DFT results

InGaZnO4 in the amorphous phase, Zn atom (bonded to 4 O; 2.62 Å from the defect) at interstitial H (charge -1; as a hydroxyl; nearest metals Ga at 2.4 Å, Zn at 2.6 Å, In at 2.8 Å, Ga at 3.1 Å and Zn at 3.3 Å) by DFT (r2SCAN) (remark: such values missed their lab check; a learned potential made the glass; metals trap two of the electrons, and in HSE06 such forms are almost never as stable as charge +1; includes a lasting rearrangement of the glass) → QCC C_Q for Zn-67 11.0 MHz, asymmetry η_Q of the quadrupole coupling tensor 0.10